{"compound": "Mo2OsTe4", "space_group": "#2", "method": "BEEF-vdW", "remark": "doubtful: it includes the strain energy of another functional's geometry", "formation energy from the elements [eV per atom]": -0.2}
{"compound": "Rb2ZnSnTe4", "space_group": "#121", "method": "PET-OMAD-S+D3(BJ) (machine-learned potential)", "formation energy from the elements [eV per atom]": -0.6}
{"compound": "Ta7Ni", "space_group": "I4/mmm", "method": "MACE-MPA-0 (machine-learned potential)", "formation energy from the elements [eV per atom]": 0.0}
{"compound": "RuCo4NiPt2", "space_group": "#166", "method": "PET-OMat-S (machine-learned potential)", "formation energy from the elements [eV per atom]": 0.2}
{"compound": "Co2BC", "space_group": "#187", "method": "SevenNet-l3i5 (machine-learned potential)", "formation energy from the elements [eV per atom]": 0.1}
{"compound": "Pb2SnSiAs4", "space_group": "#121", "method": "PET-MAD-S 1.6 (machine-learned potential)", "formation energy from the elements [eV per atom]": 0.1}
{"compound": "Pb2CdSnS4", "space_group": "R3m", "method": "r2SCAN", "formation energy from the elements [eV per atom]": -0.6}
{"compound": "Sn4SSe2Te", "space_group": "I-4m2", "method": "PET-MAD-S 1.6 (machine-learned potential)", "formation energy from the elements [eV per atom]": -0.3}
{"compound": "CdSn4Te5", "space_group": "#139", "method": "PBEsol", "formation energy from the elements [eV per atom]": -0.3}
{"compound": "MgPb2ZnTe4", "space_group": "#25", "method": "PBEsol", "formation energy from the elements [eV per atom]": -0.3}
{"compound": "InSb4S7", "space_group": "#164", "method": "r2SCAN+rVV10", "formation energy from the elements [eV per atom]": -0.3}
{"compound": "Mn2FePtNi2", "space_group": "P3m1", "method": "r2SCAN", "formation energy from the elements [eV per atom]": -0.2}
{"compound": "Ta2Re2STe7", "space_group": "#156", "method": "r2SCAN+rVV10", "formation energy from the elements [eV per atom]": -0.2}
{"compound": "Sr2GeO2S2", "space_group": "#12", "method": "PBEsol", "formation energy from the elements [eV per atom]": -1.9}
{"compound": "Sr3Sc3Ge2NbO14", "space_group": "#150", "method": "MACE-MPA-0 (machine-learned potential)", "formation energy from the elements [eV per atom]": -3.0}
{"compound": "Mg5La", "space_group": "#123", "method": "r2SCAN", "formation energy from the elements [eV per atom]": -0.1}